ordered InSbS₁.₅Se₁.₅ (space group R3m, No. 160), biaxially strained by +1% in the (0001) plane by rVV10 -> theoretical band gap 0.72 eV
CdI2-type HfS₂ by r2SCAN+D3(BJ) -> theoretical band gap 1.35 eV; vs experiment: band gap = 1.96 eV (indirect)
Na2AcLuSe4 (space group P2/m) by MN15 (remark: doubtful: the cell isn't fully relaxed) -> theoretical band gap 4.12 eV
Nb₂RuNiSn₂ (space group I-42d, No. 122) by hybrid DFT (HSE06) -> theoretical band gap 0.58 eV
ZrTe₂ (space group Fd-3m, No. 227) by SCAN -> theoretical band gap 0.00 eV
AgZnIn (space group F-43m, No. 216) by SG4 -> theoretical band gap 0.00 eV
B₂PAs (space group P-4m2, No. 115), P = 4 GPa by DSH -> theoretical band gap 1.82 eV
As₂Se₃ (space group C2/m, No. 12), ε = +3% along [100], all other strain components zero by r2SCAN+rVV10 -> theoretical band gap 0.72 eV; vs experiment: unstrained As2Se3 (amorphous): optical gap = 1.75 eV (approximate)